DFT results

triclinic RuMo₂Se₄ (P-1, no. 2) | r2SCAN+SOC (remark: The undoped crystal's own electrons and holes change the coefficient by 10 μV/K or more up to 10¹⁸ per cm³ at 600 K and up to 10¹⁹ at 900 K, and the second set's often at heavier doping and lower temperature too. Those values, of which some even have their sign reversed, hang on the gap, and on giving electrons and holes the same relaxation time. r2SCAN usually makes a gap too narrow. HSE06 gives these bands a gap of 0.85 eV) | undoped conductivity over relaxation time (best conducting, 300 K): 0.00010 ×10¹⁸ per Ω m s | undoped conductivity over relaxation time (best conducting, 600 K): 0.045 ×10¹⁸ per Ω m s | undoped conductivity over relaxation time (best conducting, 900 K): 0.42 ×10¹⁸ per Ω m s | undoped conductivity over relaxation time (second, 300 K): 4.7e-05 ×10¹⁸ per Ω m s | undoped conductivity over relaxation time (second, 600 K): 0.026 ×10¹⁸ per Ω m s | undoped conductivity over relaxation time (second, 900 K): 0.29 ×10¹⁸ per Ω m s